- MgAs4 (space group P41212), (103) surface: r2SCAN+rVV10 ionization potential 5.08 eV
- Ge3 Ta5 (space group I4/mcm): RPBE adsorption energy of O by RPBE -2.223 eV
- VSCl (space group Pmmn): HSE06+D3 formation energy -1.46 eV/atom
- Ti3SiC2 (space group P63/mmc): DFT-r2SCAN elongation of the equilibrium shape 1.37, flatness of the equilibrium shape 1, share of the equilibrium shape on its main form of face 45.9 %, mean surface energy of the equilibrium shape 2.38 J/m², formation energy of a 5 nm particle -0.697 eV per atom, sphericity of the equilibrium shape 0.93
- Mg2CdSeS2 (space group Cmc21), P on S's site: r2SCAN+rVV10, against HSE06's band edges defect's donor level, below the conduction-band bottom 2.37 eV, defect's acceptor level, above the valence-band top 1.45 eV, defect's deepest level, from the nearer band edge 1.45 eV
- BaSb2O6 (space group P-31m): DFT-HSE06 calculated band gap 4.79 eV
- In2Te3 (space group P-3m1): r2SCAN+rVV10 exfoliation energy 21.5 meV/Å²
- kesterite Cu2BeSnSe4: DD-r2SCANH with spin-orbit coupling excess of the least direct gap over the band gap by DD-r2SCANH 0.00 eV
- A-type Ho2O3: DFT-r2SCAN binding energy of a hydrogen-like acceptor 75.18 meV, orbital radius of a hydrogen-like acceptor 5.3 Å, binding energy of a hydrogen-like donor 50.07 meV, orbital radius of a hydrogen-like donor 7.7 Å, static permittivity that screens a point charge 18.4
- HfGa8C7 (space group R-3m): DFT-r2SCAN formation energy 0.26 eV/atom
- As1 Sc1 Te1 (space group P4/nmm): r2SCAN+D4 density 6.22 g/cm³, energy above competing phases 49 meV/atom, states at Fermi level 0.31 per eV per atom
- Cu2 Y2 Zn1 (space group Immm), (013)-oriented surface: DFT-PBEsol surface energy 1.25 J/m2
- Ni1 O4 W1 (space group P2/c), (010)-oriented surface: the study of adsorption in HSE06+D4 (starting from r2SCAN's structures) adsorption energy of CO by HSE06+D4 -0.59 eV
- Li7 Mo12 S16 (space group P1): DFT-r2SCAN (remark: the magnetic order is undecided) largest atomic moment 0.15 μB, magnetisation 0.01 T, size of the spin polarisation at Fermi level 25 %, lead of parallel spins over the best other order 0.0 meV per magnetic atom
- ilmenite-type ZnGeO3 (space group R-3), (0001) surface: the study of adsorption in HSE06 (starting from r2SCAN's structures) adsorption energy of OH by HSE06 2.35 eV
- ZrNb2SiC (space group Cmcm): DFT-r2SCAN magnetic moment 0.00 μB/atom